First-principles data

| crystal | space group | case | method | remark | result |
|---|---|---|---|---|---|
| orthorhombic SiSe2 | - | arsenic incorporated on the silicon sublattice (As_Si) | r²SCAN+rVV10 with HSE06 band edges | - | zero-phonon energy for hole capture at a centre of charge -1 1.47 eV; relaxation energy for hole capture in charge state -1 0.48 eV; average phonon energy ⟨ħω⟩ for hole trapping at a defect of charge -1 21 meV; classical barrier for nonradiative hole capture in charge state -1 0.52 eV; free-to-bound emission peak (radiative hole capture, initial q = -1) 1.00 eV; spectral width of the emission at T = 300 K (h⁺ capture, initial q = -1) 0.38 eV |
| stannite Cu2BeSnS4 | - | (1 0 3) surface plane, terminated by a half layer of Cu over S | r2SCAN | - | WF 5.46 eV |
| GaVO4 | C2/m | (1 0 0) surface plane, terminated by O over V, from the bulk band edges | HSE06 | - | ionization potential (IP) 10.06 eV |
| CdTe | - | arsenic-arsenic pair (As_Te–As_Te) | HSE06 | a lower state of As_Te–As_Te(-1) may be missing | trap level E_t − E_v (−1/−2) 0.58 eV; trap depth E_c − E_t (−1/−2) 0.93 eV |
| Bi3AsTe6 | R3m | missing bismuth atom (v_Bi), 3a site, fractional coordinates 0, 0, 0.51, growth limit where the defect forms most readily | r²SCAN+rVV10 with HSE06 band edges | - | defect formation energy E^f for a mid-gap Fermi level 0.42 eV |
| Y2Cu2O5 | Pnma | (100) surface, ending in CuO2 over CuO2 and Y4O2, from the bulk band edges | r2SCAN | - | ionization potential (IP) 5.35 eV |
| HfZrO4 | Pc | yttrium-strontium pair (Y_Zr–Sr_Hf), alloy with ordered site occupancy | HSE06 | - | trap level E_t − E_v (−1/−3) 1.36 eV; trap depth E_c − E_t (−1/−3) 4.22 eV |
| Ni3Si0.75Fe0.25 | Pm-3m | random alloy | r2SCAN | - | volume per atom 10.5 A^3/atom |